{"formula": "BaCuZn2", "sg": "R-3m", "case": "(11-20) surface, 8.5 Å film", "xc": "DFT (PBEsol)", "E_vac − E_F [eV]": 3.02}